Calculated properties

According to MACE-MPA-0 (machine-learned potential), cubic MoAu (Pm$\bar{3}$m) has a mean atomic volume of 17 Å³/atom.
According to DFT (PBEsol), zinc-blende AlP (F-43m) has a K$_0$ of 87 GPa. Measurements on it find a bulk modulus of 95 GPa.